Computed values

r2SCAN+rVV10 gives tetragonal Ca2 Sb4 Sn1 (P-4m2) an unscreened Drude plasma energy of 4.40 eV, an unscreened plasma energy (minimum over polarisation directions) of 1.31 eV, a lowest-energy plasmon of 14.04 eV, a total solar absorptance of an opaque surface of 47 %, a light transmittance τ_v of a 10 nm layer of 39 % and a hyperbolic spectral bandwidth Δ(ħω) of 0.69 eV.
r²SCAN gives YScZn2 (Fm-3m) an Y 4d PDOS per atom integrated over occupied states of 2.8, a barycentre of the filled part of the Y 4d band referenced to the Fermi energy of -1.85 eV, a Sc 3d PDOS per atom integrated over occupied states of 1.9, a barycentre of the filled part of the Sc 3d band referenced to the Fermi energy of -1.45 eV, a Zn 3d PDOS per atom integrated over occupied states of 9.9 and a barycentre of the filled part of the Zn 3d band referenced to the Fermi energy of -7.21 eV.
r²SCAN predicts that orthorhombic Ge2 Hf1 Zn2 (Cmcm) has a DOS at E_F of 0.26 per eV per atom.
r2SCAN + SOC gives Ni3RuRh3 (P63/m) a magnetocrystalline anisotropy constant of 0.47 MJ/m³, a magnetocrystalline energy of 0.085 meV per magnetic atom, an anisotropy field B_a of 2.7 T, a dimensionless magnetic hardness (κ) of 1.76, a BH_max limit of 38 kJ/m³ and a spin part of the magnetisation of 0.44 T.